Computed values

| formula | case | functional | remark | result |
|---|---|---|---|---|
| gaseous AlCl3(NCMe)⁺ | doublet, cation of: (acetonitrile)trichloroaluminium | ωB97X-D3(BJ) | - | shortest central atom–ligand distance d(Al–Cl) 2.040 Å; longest center-to-ligand Al–Cl distance 2.168 Å; Al–N separation 1.901 Å; smallest angle between two Al–Cl bonds at the same Al atom 76 degrees; largest angle subtended at Al by two Cl atoms 125 degrees; minimum bond angle θ(Cl–Al–N) 107 degrees |
| gaseous AlCl3(NH3)⁺ | doublet, cation of: amminetrichloroaluminium | ωB97X-D3(BJ) | - | shortest central atom–ligand distance d(Al–Cl) 2.040 Å; longest center-to-ligand Al–Cl distance 2.168 Å; Al–N separation 1.958 Å; smallest angle between two Al–Cl bonds at the same Al atom 76 degrees; largest angle subtended at Al by two Cl atoms 127 degrees; minimum bond angle θ(Cl–Al–N) 107 degrees |
| gaseous [AlCl2(OAc)]2 | - | PBE0-D3(BJ) | - | shortest Al-Cl bond length (center to ligand) 2.088 Å; longest Al–Cl distance from central atom to ligand 2.106 Å; shortest Al-O bond length (center to ligand) 1.786 Å; longest Al–O distance from central atom to ligand 1.819 Å; q_IAO of the central Al 1.15 e; q(Al) of the central atom from Bader analysis 2.50 e |
| gaseous AlCl2(AsH3)⁻ | singlet, in loosely held pieces, anion of: (arsine)dichloroaluminium | ωB97X-D3(BJ) | - | minimum Al-Cl distance 2.281 Å; Al–As separation 3.520 Å |
| gaseous AlCl3(PH3)⁺ | doublet, in loosely held pieces, cation of: trichloro(phosphine)aluminium | ωB97X-D3(BJ) | DFT may falsely share the charge between the ion's pieces | minimum Al-Cl distance 2.027 Å; Al–P separation 3.611 Å |
| gaseous AlCl2(OMe) | name: dichloro(methoxo)aluminium | ωB97X-D3(BJ) | - | shortest central atom–ligand distance d(Al–Cl) 2.069 Å; longest center-to-ligand Al–Cl distance 2.079 Å; Al–O separation 1.667 Å; Cl–Al–Cl interatomic angle 120 degrees; angle Cl-Al-O 120 degrees |
| gaseous [AlCl2Br]2 | - | PBE0-D3(BJ) | - | shortest Al-Cl bond length (center to ligand) 2.076 Å; longest Al–Cl distance from central atom to ligand 2.267 Å; R(Al-Br), central atom-ligand 2.228 Å; q_IAO of the central Al 0.88 e; q(Al) of the central atom from Bader analysis 2.40 e; M···M distance (M = central atom) 3.167 Å |